DFT results

Q: What does HSE06@PBE give for an ultrathin sheet of BiSbTe3 in P21/m, #11 (1 ML)?
A: The EA is 4.03 eV.

Task: estimate the PBE result for the (11-20) surface of BaHgO2 in R-3m (8.4 Å film).
Answer: EA 1.94 eV

Q: What does PBEsol give for the (10-10) surface of tin carbide in P63mc, #186 (H-capped slab of thickness 6.2 Å)?
A: The EA is 2.50 eV.

Task: estimate the PBE result for the (100) surface of Al2Ga3P4As in Imm2, #44 (7.9 Å thick film).
Answer: EA 4.10 eV

Q: What does LDA give for a sheet of CdHgCl4 in C2/m (1 layer)?
A: The EA is 5.13 eV.

Task: estimate the PBE result for an ultrathin sheet of 2H-cadmium(II) iodide in P-3m1, #164 (1 ML).
Answer: EA 3.84 eV

Task: estimate the PBE0@PBE result for the (001) surface of LuNaO2 in I41/amd, #141 (7.5 Å thick film).
Answer: EA 1.05 eV

Q: What does PBEsol give for the (11-20) surface of HgCd2SeTe2 in P3m1, #156 (6.8 Å thick film)?
A: The EA is 4.20 eV.

Task: estimate the PBE result for the (0001) surface of phenacite-type germanium(IV) nitride (4.7 Å thick film).
Answer: EA 5.70 eV

Task: estimate the PBE result for the (0001) surface of α-quartz silicon dioxide in P3221, #154 (9.1 Å thick film).
Answer: EA 4.56 eV
In experiments on SiO2 (phase not stated), the electron affinity is 0.9 eV.

Q: What does PBEsol give for the (100) surface of GaIn2NAs2 in Imm2, #44 (7.7 Å thick film)?
A: The EA is 4.17 eV.

Task: estimate the PBEsol result for the (100) surface of Al3YN4 in C2/m, #12 (4.9 Å thick film).
Answer: EA 3.50 eV